Simulation summary

Formula; System; Theory; Remark; Result
As dangling bond (backed by one As, one Ga and one In) with added O near the interface of Al₂O₃ on As-terminated In₀.₅Ga₀.₅As(001); in the In₀.₅Ga₀.₅As, 0.9 Å away from interface 1 with Al₂O₃, top (001) face, arsenic termination; HISS; "one site in one model; a lower structure may be missing; the passivant also bonds to other atoms; the passivant doesn't stay bonded at the defect; the defect moves or rebonds away from this site; the same calculation in HSE06 missed its lab check"; transition level above valence band of In0.5Ga0.5As (-1/-3) 0.56 eV
interstitial H near the interface of pseudomorphic In0.5Ga0.5As on InP(001); 3.4 Å into the InP from interface 1, bonded to 1 P at charge +1, bonded to 1 In at charge -1; HISS; "one site in one model; a metastable level in HSE06; its depth differs with its charge; the same calculation in HSE06 missed its lab check"; transition level above valence band of In0.5Ga0.5As (0/-1) 0.70 eV
As vacancy near the interface of In₀.₅Al₀.₅As strained in-plane to the In₀.₅Ga₀.₅As(001) lattice; 0.7 Å into the In0.5Ga0.5As from interface 1, at a site bonded to 1 Al + 1 Ga + 2 In; HISS; "one site in one model; one charge is only metastable; the defect moves or rebonds away from this site; not converged with the cell's size; the same calculation in HSE06 missed its lab check"; "transition level above valence band of In0.5Ga0.5As (-1/-3) 1.35 eV; transition level above valence band of In0.5Ga0.5As (-2/-3) 1.26 eV"